Calculated properties

At the ωB97M-V/SMD//B3LYP-D4 level, the first transition state in the aqueous cleavage of the Si-Si bond of SiH-Si under the dimer of a nine-atom cage cut from Si(100) and capped with H (a cluster model of silicon) by F⁻ (3 further explicit waters, etchant at 1 mol/L, direct path with no adduct; at this point: Si-F forms and Si-Si breaks) shows a Si-Si Wiberg bond order (bond to the leaving group) of 0.18, an IAO atomic charge at the Si centre of 0.67 e, a partial charge on the leaving silicon from intrinsic atomic orbital analysis of -0.28 e and a Wiberg bond index of the forming Si–F bond of 0.56. According to LAK on r2SCAN geometries, 4H-SiC (P63mc) with Sb on 1.56% of the C sites (7.6×10²⁰ cm⁻³) (periodic array of neutral dopants, site beside 4 Si (hexagonal), at the undoped r2SCAN lattice, site symmetry 3m, no spin-orbit coupling) (remark: not checked against measurements; another form is close in energy, and other methods may prefer it) has a Fermi level relative to the conduction band minimum in the rigid-band model of the undoped host with the same number of electrons of 0.284 eV and a rigid-band DOS at EF of the host at the same n-type carrier concentration of 5.8e+21 per eV per cm³.